Computed values

We ran r²SCAN on a recoiling O atom in SiO2 (α-quartz type, PKA coordinated by 2 Si, 180-atom supercell, 0 K, recoil direction [1 -0.75 -0.25 0.2], 66° from the direction to a bonded neighbor, impact parameter 1.4 Å with the O atom 3.0 Å ahead, PKA energy 17.2 eV, single trajectory) (remark: not checked against measurements) and found that its total formation energy of the relaxed residual defects is 7.56 eV.
When a recoiling N atom in AlN in #186 (B4 (wurtzite) structure, knock-on atom with 4 bonds to Al, 192-atom box at 0 K, impulse tilted about 3° from one bond and directed towards its other end, 3° from aiming at a first neighbour, at 71° to the c axis, Al atom at forward distance 1.9 Å and lateral offset 0.1 Å, one simulation with 39.1 eV initial kinetic energy) is calculated with r²SCAN (remark: not checked against measurements), the total formation energy of the relaxed residual defects is 11.66 eV.
We ran r²SCAN on a recoiling N atom in Si3N4 (β-phase Si3N4, 24.8 eV primary knock-on atom from a site off the C3 axes, 3-fold coordinated by Si, 182-atom simulation cell at 0 K, launched in the [0.21 -0.78 0.57 1] direction, 27° from head-on with a bonded neighbour, aimed to miss the Si atom 1.5 Å ahead by 0.8 Å, one run) (remark: not checked against measurements) and found that its total formation energy of the relaxed residual defects is 9.93 eV.
We ran HSE06 on r²SCAN geometries on a recoiling O atom in Al2O3 (corundum structure, PKA coordinated by 4 Al, 190-atom supercell at 0 K, recoil direction [-0.77 -0.23 1 0.05], 53° from the direction to a bonded neighbor, impact parameter 0.6 Å with the O atom 2.5 Å ahead, single trajectory, PKA energy 24.8 eV) (remark: not checked against measurements) and found that its total formation energy of the relaxed residual defects is 11.22 eV.
When a recoiling Si atom in SiGe in #216 (4-fold coordinated by Ge, 144 atoms in the cell, 0 K, knock-on direction ≈3° from [-1-1-1] and 68° from an outward bond vector, Ge atom 4.1 Å ahead and 2.1 Å off that line, one run with recoil energy 9.95 eV) is calculated with r²SCAN (remark: not checked against measurements), the total formation energy of the relaxed residual defects is 7.02 eV.
We ran PBEsol on r²SCAN geometries on a recoiling As atom in GaAs in #216 (single 17.2 eV recoil along [0.32 -0.48 1] in a 144-atom cell at 0 K, 4-fold Ga coordination, launched 26° from the vector to a bonded neighbour, initial line of flight passing 1.1 Å from the Ga atom 2.2 Å ahead) (remark: not checked against measurements) and found that its total formation energy of the relaxed residual defects is 4.46 eV.
When a recoiling Mg atom in MgO in Fm-3m (bonded to 6 O, 184-atom cell at 0 K, kicked along [-1 -0.15 0.14], 12° from pointing at a bonded neighbour, on a line that passes 0.4 Å from the O atom 2.0 Å ahead, one trajectory after a recoil of 81 eV) is calculated with PBEsol on r²SCAN geometries (remark: not checked against measurements), the total formation energy of the relaxed residual defects is 9.26 eV.
We ran r²SCAN molecular dynamics on a recoiling C atom in SiC in #216 (4 Si nearest neighbours, 184-atom supercell at 0 K, initial velocity ~3° from [100] and 52° from the vector to one of those neighbours, aimed to pass 0.2 Å from the C atom 4.3 Å ahead) (remark: not checked against measurements) and found that its E_stored (relaxed defects, E_PKA = 18.8 eV) is 11.54 eV and its E_stored (relaxed defects, E_PKA = 20.6 eV) is 11.70 eV.